{"compound": "SiH2Cl2/Si-terminated NbSi2(10-12) with an Br precoverage of 6.5 nm⁻²", "system": "simulation cell of 1.53 nm² in the surface plane", "method": "optB88-vdW//rev-vdW-DF2", "remark": "the same calculation in rev-vdW-DF2 missed its lab check on clean surfaces; the surface itself rearranges; an adsorbed state may be short-lived; it binds differently on the clean surface", "adsorption energy relative to that on the clean surface (positive = destabilized) [eV]": 0.33}
{"compound": "α-cristobalite SiO2(101) with 4.9 Si–H groups/nm²", "system": "one impact of a neutral 25 eV Ar atom, 0° incidence (along the normal), aimed 0.1 Å from the top Si atom, passing an H 1.3 Å above the top at 0.68 Å and an Si at the top at 0.10 Å, slab temperature 0 K, depths from the uppermost host atom, positive into the slab", "method": "r2SCAN molecular dynamics", "remark": "one trajectory, not a mean", "distance from the projectile to the nearest atom at 1.2 fs [Å]": 2.95, "distance from the projectile to the nearest atom at 7.1 fs [Å]": 2.34, "distance from the projectile to the nearest atom at 13 fs [Å]": 1.86, "distance from the projectile to the nearest atom at 19.7 fs [Å]": 1.95, "distance from the projectile to the nearest atom at 26.2 fs [Å]": 1.73, "distance from the projectile to the nearest atom at 31.6 fs [Å]": 1.56}
{"compound": "Ti5Si3 (pentatitanium trisilicide)", "space_group": "P63/mcm, #193", "system": "Mn5Si3-type crystal, [2-1-10] tensile test, cell otherwise free to relax", "method": "r²SCAN", "remark": "run without spin, though a magnetic state lies lower at the highest stress", "transverse strain ε_[0001] under an applied tensile strain of 1% [%]": -0.1, "transverse strain ε_[0001] under an applied tensile strain of 2.5% [%]": -0.3, "transverse strain ε_[0001] under an applied tensile strain of 5% [%]": -0.5, "transverse strain ε_[0001] under an applied tensile strain of 7.5% [%]": -0.7, "transverse strain ε_[0001] under an applied tensile strain of 10% [%]": -0.9, "transverse strain ε_[0001] under an applied tensile strain of 12.5% [%]": -1.1}
{"compound": "unmodified nickel (111)", "system": "ordered monolayer of the sulfonic acid C8H18O3S (R-SO3H → RSO3* + ½ H2, R = octyl), 4.81 molecules/nm², 1 per cell", "method": "BEEF-vdW on rev-vdW-DF2 geometries", "remark": "this kind of calculation missed its lab check; such changes were mostly too negative", "work function change upon coating [eV]": -0.45}
{"compound": "reaction Rh(EtCp)(cod)* → Rh(cyclo[C(CHCH3)CHCHCHCH])(cod)* + H* on Rh(211)", "system": "cod: 1,5-cyclooctadiene", "method": "harmonic transition-state theory on optB88-vdW//rev-vdW-DF2", "remark": "the same calculation in rev-vdW-DF2 missed its lab check on barriers; an adsorbate's ring lies on the surface, and has nearly left its metal", "log10 of the forward rate constant in s⁻¹ at 200 °C": 7.6, "log10 of the forward rate constant in s⁻¹ at 300 °C": 8.5, "log10 of the forward rate constant in s⁻¹ at 400 °C": 9.1}
{"compound": "unmodified iridium (111)", "system": "ordered monolayer of the carboxylic acid C13H23F3O2 (R-COOH → RCOO* + ½ H2, R = 12,12,12-trifluorododecyl), 3.93 molecules/nm², 1 per cell", "method": "rev-vdW-DF2", "remark": "this kind of calculation missed its lab check", "d_SAM (top uncoated-surface atom to top adsorbate atom, excl. H) [Å]": 14.9}
{"compound": "a single Sn adatom at a B step (with a triangular microfacet) of Pd(111)", "method": "transition-state theory on r2SCAN+rVV10 with PBEsol's prefactor", "remark": "this method missed its lab check on barriers; the slab's magnetism may be an artefact", "hopping rate per path for step descent at 25 °C [s⁻¹]": 1.5, "hopping rate per path for step descent at 100 °C [s⁻¹]": 400, "hopping rate per path for step descent at 250 °C [s⁻¹]": 230000, "hopping rate per path for step descent at 400 °C [s⁻¹]": 7.7e+06}
{"compound": "selenium-doped GaAlAs2 (P-4m2) containing 3.4×10²⁰ cm⁻³ of substitutional Se_As (1.56% of that sublattice)", "system": "ordered alloy, neutral dopants in a periodic supercell, undoped r2SCAN lattice parameters, without SOC", "method": "r²SCAN", "remark": "not checked against measurements; the sampled k-points may miss some valleys", "E_F − E_CBM of the pure host at equal electron concentration with a homogeneous compensating background charge [eV]": 0.355}
{"compound": "reaction SiH3CH3* → CH3* + SiH3* on Ni-terminated δ-Ni2Si(100) (axes b < a < c) precovered with 2.9 PF3 per nm²", "system": "simulation cell of 1.05 nm² in the surface plane", "method": "optB88-vdW//rev-vdW-DF2", "remark": "the same calculation in rev-vdW-DF2 missed its lab check on clean surfaces' barriers; it may split as it lands; the barrier may be too high, as the path starts above the reactants' lowest state; the layer rearranges into a higher form than its reference, and a lower one may exist", "forward activation barrier from the adsorbed reactant [eV]": 1.28}
{"compound": "Ru/o-HfO2/Ru stack in short circuit ((111)-oriented Pca2_1 film, (0001)-oriented metal)", "system": "6 cation planes thick, hcp Ru strained to fit the film, abrupt single-domain model, polarization counted from cubic fluorite, with 1/2 O removed and 1/2 F added for each outermost cation at its top interface, polarized toward the top interface", "method": "TASK on r2SCAN+rVV10 geometries", "remark": "the same calculation in HSE06 missed its lab check", "electron Schottky barrier height with polarization pointing away from the interface [eV]": 2.57, "n-type Schottky barrier with polarisation pointing towards the interface [eV]": 2.72, "Schottky barrier for holes Φ_Bp (P away from the contact) [eV]": 3.22, "hole Schottky barrier height with polarization pointing toward the interface [eV]": 3.07}
{"compound": "Ta(NtBu)(NEt2)3 adsorbed on Si(100)-(2×1), with one F on each dimer atom", "system": "not dissociated, surface concentration 0.42E14 cm-2", "method": "HSE06-D3//r2SCAN+rVV10", "remark": "not checked against measurements; at best metastable, as a reacted form is lower in r2SCAN+rVV10", "ΔE_ads (negative means binding) [eV]": -0.93}
{"compound": "Sn_5 on Mo(110)-(2×1)-O (0.5 ML, threefold hollow sites)", "system": "lowest total energy among the structures sampled, no cluster-surface reaction", "method": "GGA-PBEsol", "remark": "the same calculation in r2SCAN+rVV10 missed its lab check; a larger cell may hold a lower, longer shape; the program warned about an electronic state; a cluster changed between flat and heaped in this method", "per-atom atomization energy of the supported cluster, to free atoms and the bare surface [eV]": 3.68}
{"compound": "ligand redistribution InH2(CH3)(g) + SiH4(g) → InH3(g) + SiH3CH3(g)", "method": "ωB97X-D3(BJ)", "r(In–C) of the reacting bond in the first reactant [Å]": 2.14, "Mayer bond order of the reacting In-C bond in the first reactant": 1.02, "q_Hirshfeld(In) in the first reactant [e]": 0.50, "d(Si–H) of the reacting bond in the second reactant [Å]": 1.48, "Si–H Mayer bond order in the second reactant (reacting bond)": 0.96, "Hirshfeld charge on Si in the second reactant [e]": 0.29}
{"compound": "HfO2", "space_group": "Pca21", "system": "Y on Hf's site, charge +1, spin 1, about C1 symmetry, nucleus: O with 2 Hf at 2.11 to 2.14 Å, 1 O at 2.32 Å and 1 Y at 2.37 Å, 4.39 Å from the atom with the most spin", "method": "DD-PBE0 on HSE06 geometries", "remark": "a lower, rearranged state exists; the defect's images may have set the spin's place; the electron may be partly the host's own", "isotropic hyperfine interaction with the oxygen-17 nucleus [MHz]": -24.6, "¹⁷O anisotropic HFCC A_aniso (A∥ = A_iso + 2A_aniso) [MHz]": -44.2, "¹⁷O quadrupolar coupling constant C_Q [MHz]": -9.34, "net spin within the atom's Voronoi cell [electrons]": 0.563}
{"compound": "amorphous mixed oxide of indium, gallium and zinc in the atomic proportions 3:1:1", "system": "In atom (bonded to 5 O; 2.75 Å from the defect) at interstitial H (charge +1; as a hydroxyl; nearest metals Zn at 2.3 Å, Zn at 2.5 Å, In at 2.6 Å, In at 2.8 Å and In at 2.8 Å)", "method": "LAK on r2SCAN geometries", "remark": "such values missed their lab check, which had only other elements; a learned potential made the glass; includes a lasting rearrangement of the glass", "quadrupole coupling constant C_Q of ¹¹⁵In [MHz]": 157}
{"compound": "reaction AlH3(N(CH3)3)* → AlH3* + N(CH3)3* on Al/Co-terminated CoAl(110) precovered with 6.6 Cl per nm²", "system": "simulation cell of 0.91 nm² in the surface plane", "method": "harmonic transition-state theory on RPBE//rev-vdW-DF2", "remark": "no saddle was found on the path; may be too fast, as any rise to the separated fragments isn't counted", "decadic logarithm of the reactive sticking coefficient at 300 °C in the absence of blocking by the layer": 0.0}